We ran HSE06 + transition-state theory with r2SCAN prefactors on O vacancy in low-density a-InGaZnO4 (density 4.75 g/cm³) (average over sites) (remark: a learned potential made the glass; not checked against measurements) and found that its log10 vacancy hopping rate [s⁻¹], lowest-Ea jump, charge +2, 100 °C is 3.4, its log10 vacancy hopping rate [s⁻¹], lowest-Ea jump, charge +2, 250 °C is 6.2 and its log10 vacancy hopping rate [s⁻¹], lowest-Ea jump, charge +2, 400 °C is 7.7.